First-principles data

Within r²SCAN ΔSCF, an O atom (of a hydroxyl; neighbours In at 2.24 Å (which has 6 O), In at 2.27 Å (6 O), In at 2.33 Å (6 O); H at 1.007 Å; 1.01 Å from the defect) at interstitial H (charge +1; as a hydroxyl; nearest metals Zn at 2.2 Å, In at 2.5 Å, In at 2.5 Å, Zn at 2.7 Å and In at 2.8 Å) in amorphous In-Zn oxide (In:Zn = 5:1) (remark: a learned potential made the glass; without the cell's charged background, about 0.2 eV higher per unit of positive charge) is found to have a ΔBE(O 1s) relative to the O mean in the defect-free film of 1.20 eV. Within HSE06 (relaxed in HSE06), interstitial H in amorphous In-Ga oxide (In:Ga = 2:1) (mean over samples) (remark: a learned potential made the glass; not checked against measurements; the RPA puts such levels lower in energy) is found to have a thermodynamic transition level (+1/-1) below E_C (most favorable site per charge state, only hydride configurations at q = -1) of -1.08 eV. the intermediate in the aqueous cleavage of the Si-H bond of Si(OSiH3)(SiH3)(OH)-H (a cluster model of silicon with oxygen) by water (3 further explicit waters, in pure water, associative path; at this point: adduct) was studied in ωB97M-V/SMD//B3LYP-D4, where its bond order (Wiberg) of the Si–H linkage to the departing fragment equals 0.83, its partial charge on the central Si from IAO population analysis equals 1.24 e and its IAO partial charge of the leaving hydrogen atom equals -0.23 e. O interstitial near the amorphous HfO₂/amorphous In₃GaZn₂O₈ interface (5.8 Å into the amorphous In3GaZn2O8 from interface 2, bonded to 1 O at charge +2, bonded to 1 Ga + 2 In + 1 Zn at charge -2) was studied in r2SCAN (remark: one site in one model; a metastable level in HSE06; the glass itself may hold the carrier; the defect moves or rebonds away from this site; the same calculation in HSE06 missed its lab check), where its thermodynamic charge-state transition energy (0/-1) measured from the valence band top of amorphous In₃GaZn₂O₈ equals 0.84 eV. Within RPBE//r²SCAN+rVV10, the etch step *CuI + *I → CuI2(g) (the Cu is an adatom, and takes I from the terrace) on Cu(111) with 1.1 I per nm² on its terrace (0.88 nm² cell) (remark: not checked against measurements; the open-shell product is less sure) is found to have an overall activation barrier including product desorption (maximum energy increase from any state to a subsequent one) of 1.94 eV. Ge (Fd-3m) with P on 0.781% of the Ge sites (3.4×10²⁰ cm⁻³) (periodic array of neutral dopants, at the undoped r2SCAN lattice, no spin-orbit coupling, conduction band edge taken at L) was studied in LAK on r²SCAN geometries (remark: the same calculation in HSE06 missed its lab check), where its ΔE_BM (pristine host, rigid-band model, equal electron density) equals 0.260 eV, its optical effective mass m*_opt from rigidly filling the undoped host's conduction band with as many electrons equals 0.158 m_0 and its unscreened intraband plasma energy ħω_p of the dopant-free host with the Fermi level rigidly shifted to the same electron density equals 1.72 eV. Within rev-vdW-DF2 on r²SCAN+rVV10 geometries, one Nb atom on free-standing pristine monolayer 1T-SnS2 (remark: not checked against measurements; may not be converged; a trap on the path costs more to leave; assumes that the spin changes freely) is found to have a penetration barrier through the sheet from the landing site of 1.16 eV. Within B2GP-PLYP-D3(BJ)//ωB97X-D3(BJ), the gas-phase dissociative ionization e⁻ + Cu(OH)(dmap) → Cu(dmap)⁺ + OH + 2 e⁻ (dmap: 1-dimethylamino-2-propoxo) (remark: not checked against measurements) is found to have a thermodynamic threshold (T = 0 K) of 10.36 eV. the unimolecular decomposition of GeBrI₃(g) to GeI₃(g) and Br(g) was studied in PBE0-D3(BJ)//ωB97X-D3(BJ) (remark: not checked against measurements), where its bond strength (BDE, 0 K) equals 2.89 eV. Within HISS, the NH-decorated oxygen vacancy close to the a-SiO₂/a-InGaZnO₄ interface in model 2 (d_int = 0.5 Å (in a-InGaZnO₄, from interface #1)) (remark: one site in one model; includes a wider rearrangement of the stack; a lower structure may be missing; not checked against measurements) is found to have a reaction energy of passivation referenced to N₂ and H₂ molecules (exothermic < 0), Fermi level at amorphous InGaZnO₄ mid-gap of 0.93 eV and a reaction energy of defect + NH₃ → passivated defect + H₂ (negative if exothermic), Fermi level at mid-gap of amorphous InGaZnO₄ of 2.16 eV. Si-site C paired with Si-site P (CSi–PSi) in beta-Si₃N₄ (charge state -1, C1 symmetry) was studied in r2SCAN, where its smallest bond length r(P–N) at the defect centre equals 1.536 angstrom, its interatomic distance d_C–N from the defect C, averaged over 3 adjacent N atoms equals 1.518 angstrom and its total magnetic moment (spin contribution) equals 0 Bohr magnetons. Within dielectric-dependent range-separated hybrid r²SCAN, an adatom of O on the S face on free-standing monolayer MoSSe (Janus 2H) is found to have a stable defect charge q (E_F = midgap) of 0.00 e and a one and only stable charge state of 0.00 e. Within r²SCAN on r²SCAN+rVV10 geometries, a surface Al atom (bonded to 6 Ni and 4 Al, and to C of the adsorbate; level with the adsorbate-free surface's top heavy atom) beside reacted CF (split into C (on Al and Ni) and F (on Al)) on NiAl(110) (clean surface) (surface concentration Γ = 1.08 nm⁻²) (remark: other products may be lower) is found to have a net Bader charge of the aluminum atom in the ground state of 1.74 e and a Bader atomic charge q(Al) in the core-hole final state, hole charge counted of 0.53 e. Dicarbonyl(cyclopentadienyl)(ethyl)ruthenium adsorbed on a full inhibitor layer of acetic acid (bound by AcOH → C2H3O2* + ½ H2; 7.6 per nm²), less one molecule per cell, on Ru (0001), bare (lateral cell area: 1.57 nm²) was studied in rev-vdW-DF2//r²SCAN+rVV10 (remark: not checked against measurements), where its molecular adsorption energy (negative if bound) equals -0.43 eV. the gas-phase dissociative electron attachment e⁻ + TiH2Cl2 → TiHCl2 + H⁻ was studied in ωB97M-V//ωB97X-D3(BJ) (remark: not checked against measurements), where its thermodynamic threshold (T = 0 K) equals 1.36 eV. Si-doped wurtzite AlN with Si on 18.8% of cation sites and charge-compensating vacancies on 6.25% of cation sites (0 GPa, Al₃₆Si₉N₄₈ quasirandom supercell, single configuration, one polar domain) was studied in r²SCAN+rVV10 (remark: not checked against measurements), where its e33 equals 1.51 C/m², its e31 equals -0.59 C/m², its e15 equals -0.30 C/m² and its substrate-clamped piezoelectric coefficient (e31,f) equals -1.02 C/m². the gas-phase dissociative electron attachment e⁻ + GeCl3(Me-amd) → GeCl3⁻ + Me-amd (Me-amd: N,N'-dimethylacetamidinato) was studied in B2GP-PLYP-D3(BJ)//ωB97X-D3(BJ) (remark: not checked against measurements), where its thermodynamic threshold (T = 0 K) equals -0.26 eV. Within RPBE//r²SCAN+rVV10, an inhibitor layer of methanethiol (bound by MeSH → CH3S* + ½ H2) on W (110), bare (lateral cell area: 1.48 nm²) (remark: r2SCAN+rVV10 missed its lab check on layers' densities and losses; its electronic state is in doubt) is found to have a full-layer coverage, until sites run out or further molecules gain over 2.0 eV less than the first of 7.4 molecules per nm². An O atom (bonded to 1 In and 3 Zn; 2.95 Å from the defect) at interstitial H (charge -1; as H on metal; nearest metals Zn at 1.6 Å, Zn at 1.7 Å, Zn at 2.9 Å, In at 2.9 Å and Ga at 3.0 Å) in amorphous multicomponent oxide with In, Ga and Zn cations in a mole ratio of 5:1:3 was studied in r2SCAN (remark: such values missed their lab check; a learned potential made the glass; usually not the lowest form at this charge; the sign means little, as η is near 1), where its ¹⁷O QCC (C_Q) equals -1.89 MHz and its quadrupolar asymmetry equals 0.90. Within r²SCAN+rVV10, Al-substituted Pbca HfO₂ (antipolar orthorhombic), Al/(all cations) = 6.25%, compensating O vacancy site fraction = 1.56% (epitaxially strained to the (111) plane of the polar phase at 0% biaxial strain, in its own lowest-energy orientation, single Hf₃₀Al₂O₆₃ SQS) (remark: not checked against measurements) is found to have a ΔE vs. polar Pca21 film of -4.0 meV per formula unit. H2O adsorbed on a full inhibitor layer of (dimethylamino)trimethylsilane (bound by SiMe3(NMe2) + H* → SiC3H9* + C2H7N; 2.7 per nm²) on native oxide of molybdenum, modeled as amorphous MoO₃ with 4.1 OH per nm² (1.46 nm² supercell, gas pressure 10 Pa) was studied in transition-state theory on optB88-vdW//r²SCAN+rVV10 (remark: r2SCAN+rVV10 missed its lab check on layers' densities and losses; one patch of a glass that a learned potential made), where its log10 of the fractional coverage of physisorbed or chemisorbed intact molecules in equilibrium with the gas at 250 °C, not counting reactions equals -8.1. Within r²SCAN+rVV10, the band of the O-H stretch of weakly hydrogen-bonded OH bonded to Si (2 modes per cell) at the reacting site after the step O-H* + Si(nPr)(OMe)3 → O-Si(nPr)(OMe)2* + MeOH on (101)-oriented alpha-cristobalite SiO₂ with 4.9 Q3 Si-OH surface sites per nm² (lateral cell size 1.6 nm²) (remark: not checked against measurements; the product may have lower forms) is found to have an infrared band strength per cell for out-of-plane polarisation of 8.8 km/mol. An In atom (with a share of the trapped electrons; neighbours O at 2.08, 2.13 and 2.13 Å; nearest metal In at 2.71 Å; 3.49 Å from the defect) at interstitial H (charge -1; as a hydroxyl; nearest metals Zn at 2.2 Å, In at 2.6 Å, Zn at 2.9 Å, In at 3.1 Å and In at 3.1 Å) in amorphous In-Zn mixed oxide with a molar In-to-Zn ratio of 2:1 was studied in LAK on r²SCAN geometries (remark: such values missed their lab check, which had only other elements; a learned potential made the glass; the structure isn't a minimum in HSE06; it may ionize in a larger cell; metals trap two of the electrons, and in HSE06 such forms are almost never as stable as charge +1; includes a lasting rearrangement of the glass), where its ¹¹⁵In C_Q equals 135 MHz and its quadrupolar asymmetry equals 0.80. An O atom (bonded to 2 In and 1 Ga; 3.99 Å from the defect) at interstitial H (charge +1; as a hydroxyl; nearest metals In at 2.4 Å, In at 2.6 Å, In at 2.7 Å, Zn at 2.7 Å and In at 3.1 Å) in amorphous multicomponent oxide with In, Ga and Zn cations in a mole ratio of 4:1:1 was studied in r2SCAN (remark: not checked against measurements; a learned potential made the glass; without the cell's charged background, about 0.2 eV higher per unit of positive charge; with the core hole its sign may differ), where its O 1s binding energy shift in the initial-state approximation, relative to the O mean in the pristine film equals 0.10 eV and its initial-state O 1s core-level binding energy shift relative to the same atom in the defect-free structure equals 0.05 eV.